Calculated properties

a free-standing (100) film of 3 cation layers cut from polar orthorhombic (Pca21) HfO2, polar axis c, bare by r2SCAN+rVV10 (remark: not checked against measurements; it may have no barrier to the lower form; only metastable) => surface stress along the 5.01 Å cell edge (tensile positive) -2.85 N/m, tension-positive surface stress at right angles to the cell's 5.01 Å side 0.79 N/m, magnitude of the surface stress f$_{xy}$ (x along the 5.01 Å cell edge) 0.01 N/m